r2SCAN predicts that UCo₂Ga in P2₁/m, monoclinic has a calculated density of 11.47 g/cm3, an energy above the convex hull of competing phases of 14 meV atom⁻¹, an energy of cohesion of 4.67 eV/atom and a density of states at the Fermi energy of 0.56 per eV per atom.
HSE06 gives SbSe₂ in Cmc2₁, orthorhombic a calculated band gap of 0.76 eV.
r2SCAN predicts that the ordered GeTe₀.₅Se₀.₅(100) surface in P2₁/m, monoclinic has a γ_surf of 0.05 J m⁻².
r2SCAN, harmonic predicts that Hg₃BeSe₄ in I4̄2m, tetragonal has a lowest Γ-point optical phonon frequency (r2SCAN, negative if imaginary) of 21 cm⁻¹, a r2SCAN maximum zone-center phonon frequency without the nonanalytic correction of 442 cm⁻¹, a min. cell-doubling phonon freq. (r2SCAN, imaginary as negative) of 18 cm⁻¹, a most negative vibrational frequency with the r2SCAN meta-GGA (0 if all frequencies are real) of 0 cm⁻¹, a maximum phonon energy ħω_max (r²SCAN) of 454 cm⁻¹ and an average phonon frequency (r2SCAN) of 148 cm⁻¹.
HSE06 predicts that wolframite-type ScTaO4 in P2/c has a calculated minimum direct energy gap of 5.83 eV, a calculated band gap with SOC of 5.82 eV, a calculated density of 6.91 g/cm3 and an energy above the convex hull of competing phases of -68 meV atom⁻¹.
r2SCAN predicts that LiV₂F₇ in C2/c, monoclinic (remark: without scattering by spins) has a r2SCAN-BTE κ_l ∥ a at room temperature of 1.89 W m-1 K-1, a lattice thermal conductivity along the b axis at room temperature (BTE, r2SCAN) of 3.80 W m-1 K-1, a r2SCAN BTE lattice thermal conductivity along c at room temperature of 5.86 W m-1 K-1, an average lattice thermal conductivity κ_L at room temperature without isotope scattering (Boltzmann transport equation, r2SCAN) of 3.84 W m-1 K-1 and a lattice thermal conductivity along the most conductive direction at room temperature (BTE, r2SCAN) of 5.87 W m-1 K-1.
r2SCAN+rVV10 gives TeBrO₃F₅ in P2₁/c, monoclinic a calculated density of 4.01 g/cm3, an energy above the convex hull of competing phases of 131 meV atom⁻¹ and an energy of cohesion of 2.95 eV/atom.
r2SCAN+rVV10 predicts that the Y₅HgTe₄(110) surface in I4/m, tetragonal has an E_vac − E_F of 3.08 eV.
HSE06 predicts that AgZn₂InS₄ in I4̄2m, tetragonal has a calculated minimum direct energy gap of 2.18 eV.
r2SCAN+rVV10 gives ScInSe₃ in Cmc2₁, orthorhombic (remark: or more) an electron effective mass in the heaviest direction of 50 mₑ.
r2SCAN predicts that the (111) surface of HoPt4 in Cmmm has an E_vac − E_F of 4.31 eV.
r2SCAN predicts that potassium dicyanamide in P2₁/c, monoclinic has a net magnetic moment μ of 0.00 μB/atom.
AMSET, without screening, in r2SCAN with spin-orbit coupling predicts that CaIn₂P₂ in P6₃/mmc, hexagonal (temperature: 600, carriers: electrons, doping: 19) has an electron mobility at 600 K (AMSET) of 68 cm²/Vs, a Seebeck coefficient calculated with AMSET at 600 K and an electron concentration of 10¹⁹ cm⁻³ of -335 uV/K and a peak n-type thermoelectric power factor S²σ at 600 K from AMSET of 32.7 μW/(cm K²).
r2SCAN predicts that Ti₄MoCo₃ in P4/mmm, tetragonal has a volume per atom of 14.0 Å³/atom.
HSE06 predicts that Cu₂CdGeTe₃Se in Cm, monoclinic has a calculated band gap of 0.64 eV.
rev-vdW-DF2 predicts that Cs₂ZrCl₄F₂ in C2/m, monoclinic has a volume per atom of 29.3 Å³/atom.